compound  space group  case  theory  surface formation energy [J/m2]
TiCuAg2  Pmmn  (001) surface  r2SCAN  1.2